| compound | space group | case | method | remark | result |
|---|---|---|---|---|---|
| Ti4N3 | #65 | - | DFT-PBEsol | - | computed band gap 0.00 eV |
| PbMg2HgTe4 | P2/m | - | PET-OMat-S (machine-learned potential) | - | highest zone-centre vibration of the computed cell 247.8 cm⁻¹ |
| RbTlS | #160 | - | PBE0 | - | computed smallest direct gap 2.869 eV |
| ZrTi3Ag4In4 | #215 | - | DFT-PBEsol | - | bulk modulus 101 GPa |
| Pt10InSn | #12 | - | optB88-vdW | - | density of states within about 0.4 eV of the Fermi level 0.851 states/eV per atom |
| Ti3NbN2 | Imm2 | - | DFT-HSE06 | - | computed band gap 0.00 eV |
| MoAu | #11 | - | DFT-r2SCAN | - | volume 16.9 Å³/atom |
| calcium metavanadate (CaV2O6) | #12 | - | DFT-PBEsol | - | lowest optical phonon at the zone centre (negative if imaginary) 103.0 cm⁻¹ |
| disilicon hexabromide (SiBr3) | #148 | under 2 GPa | evGW@r2SCAN | - | computed smallest direct gap 7.246 eV |
| MgZnGe2P4 | #82 | - | PET-OMat-S (machine-learned potential) | - | volume 21.5 Å³/atom |
| In2Sb2Te3Se3 | #6 | - | PBEsol+D3 | doubtful: it includes the strain energy of another functional's geometry | energy of mixing from InSbTe3 and InSbSe3 in the R3m structure 21.80 meV/atom |
| AlCu | #8 | - | BEEF-vdW | - | density of states within about 0.2 eV of the Fermi level 0.233 states/eV per atom |
| Y2Sc6C | #225 | - | SevenNet-0 (machine-learned potential) | - | energy of formation -0.13 eV/atom |
| Cs2HgI | #63 | - | DFT (LDA) | - | volume 49.7 Å³/atom |
| Zn3CdSSe2Te | #1 | under uniaxial strain of +0.8% in the [001] direction | DFT-r2SCAN | - | static permittivity 10.0 |
| Fe6ZnGe | #123 | -1.6% isotropic strain within the (001) plane | DFT-r2SCAN | - | density of states within about 0.2 eV of the Fermi level 0.431 states/eV per atom; spin polarisation near the Fermi level -45.96 %; largest spin moment on one atom 2.691 μB; energy relative to the unstrained cell 3.162 meV/atom; mean in-plane stress, positive in tension -2.440 GPa |
| Zr3SeTe5 | #156 | - | LDA (VWN) | - | density of states within about 0.2 eV of the Fermi level 0.301 states/eV per atom |
| Ga3AlN4 | I-42m | -4.5% uniaxial strain along [001] | DFT-r2SCAN | - | energy relative to the unstrained cell 12.13 meV/atom; uniaxial stress, positive in tension -7.169 GPa |
| MgSc2Ta | #65 | - | PET-MAD-S 1.6 (machine-learned potential) | - | bulk modulus 58 GPa |
| Zr8TaW | #2 | - | DFT-r2SCAN | - | computed band gap 0.00 eV |
| In4GaSb5 | #160 | - | PET-OMat-S (machine-learned potential) | - | elastic constant C44 15.82 GPa; Poisson's ratio (Hill average) 0.302; Vickers hardness (empirical estimate) 2.676 GPa; longitudinal speed of sound in a polycrystal 3.419 km/s; transverse speed of sound in a polycrystal 1.819 km/s; elastic Debye temperature 184.5 K |
| MoWS6 | P4/n | - | DFT-PBEsol | doubtful: it relaxed to a cell whose proportions differ from the given one's by over 8% | bulk modulus 30 GPa |
| SrCuIn | #12 | - | r2SCAN+SOC | - | volume 25.5 Å³/atom |
| Ge3Si3C2 | #25 | - | DFT-PBEsol | without LO-TO splitting | top optical phonon 614 cm-1 |
| K4PdPtS4 | #8 | - | DFT-PBEsol | - | volume 24.3 Å³/atom |
| Ti3MoRh2 | #123 | - | DFT-r2SCAN | - | density of states within about 0.2 eV of the Fermi level 0.629 states/eV per atom; Drude plasma energy (mean over directions) 3.751 eV; Drude plasma energy (in the basal plane) 4.021 eV; Drude plasma energy (along c) 3.144 eV; resistivity times mean free path, ρλ (mean over directions) 13.38 10⁻¹⁶ Ω m²; resistivity times mean free path, ρλ (in the basal plane) 11.49 10⁻¹⁶ Ω m² |
| In2Al2P3As | #160 | uniaxial ε_[0001] = +2%, ε⊥ = 0 | DFT-HSE06 | - | computed smallest direct gap 1.540 eV |
| CdAlAsSe | #160 | - | r2SCAN+D3(BJ) | - | volume 25.0 Å³/atom |
| Be2PbZnTe4 | P3m1 | - | r2SCAN+D3(BJ) | - | volume 28.4 Å³/atom |
| Zn2Y6Ga3Si | I4mm | - | DFT-r2SCAN | without LO-TO splitting | top optical phonon 245 cm-1 |
| RuCoNiAl3 | #99 | +1% isotropic strain within the (001) plane | DFT-PBEsol | - | phonon-limited resistivity at 300 K 10.2 μΩ cm |
| In3GaN4 | #215 | - | DFT-PBEsol | - | lowest optical phonon at the zone centre (negative if imaginary) 117.2 cm⁻¹ |